With GGA-PBEsol, we obtain for the (010) surface of HfTiSi2 (P21/m) (3.7 Å film) a density of states within about 0.2 eV of the Fermi energy of 0.732 states/eV per atom. Calculations on a neutral Sb vacancy (next to 1 Al, 1 Ga and 2 In) in InGaAlSb3 (Cm) (36-atom cell, from the pure elements) with PET-OMat-S (machine-learned potential) yield a defect formation energy of 2.21 eV. Calculations on the Ta-Ti compound Ta3Ti (No. 225) with PET-OMat-S (machine-learned potential) yield a volume per atom of 18.0 Å³/atom. With GGA-PBE, we obtain for the ordered Si1.5Ge0.5C (100) surface (No. 5) (t_film = 10.2 Å) an IP of 4.81 eV.